Simulation summary

Si8C7Ge in P3m1, at 2 GPa
functional: rev-vdW-DF2
ΔV/V: -1.667 %

CdHgAsCl in P3m1, at 1 GPa
functional: GGA-PBE
ΔV/V: -3.209 %